First-principles data

Task: estimate the r2SCAN result for V_O–N complex near the a-HfO2/a-In3GaZn2O8 interface (0.1 Å into the a-HfO2 from interface 1) (remark: one site in one model; shallow levels aren't counted; includes a wider rearrangement of the stack).
Answer: stable charge with the Fermi level at the VBM of amorphous In3GaZn2O8 4 e and stable charge with the Fermi level at the CBM of amorphous In3GaZn2O8 -1 e